First-principles data

Task: estimate the vdW-DF-C09 result for a (010)-oriented surface of In2GaAs3 (indium gallium arsenide) (Cc) (d_slab = 19.0 Å).
Answer: electron affinity 4.4 eV

Task: estimate the LAK result for a (100)-oriented surface of rutile-type silicon(IV) oxide (d_slab = 14.7 Å).
Answer: electron affinity 3.6 eV
In experiments on SiO2 (phase not stated), the electron affinity is 0.9 eV.